First-principles data

According to DFT-PBEsol, the (11-20) surface of Na2HCl (R-3m) (7.4 Å film) has a valence band maximum below the vacuum level of 4.78 eV.
At the r²SCAN+D3(BJ) level, a neutral Al vacancy in Hf6Al2CN (C2/m) (30-atom simulation cell) shows an electronic density of states near the Fermi level (within about 0.4 eV) of 0.548 states/eV per atom.
At the PBE+D3 level, Si-site Ga in ZnCdGeSiO6 (R3) (on 1 of 4 sublattice sites) shows a total spin moment ms of the cell of 0.996 Bohr magnetons and a maximum local spin moment of 0.098 Bohr magnetons.
At the DFT-PBE level, Si substituting for Al in chalcopyrite CuAlS2 (I-42d) (1 in 8) shows a calculated width of the largest electronic gap close to EF of 0.995 eV and a calculated highest occupied to lowest unoccupied eigenvalue gap of 0.000 eV. Measurements on undoped CuAlS2 (chalcopyrite, I-42d) find a band gap of 3.49 eV (direct).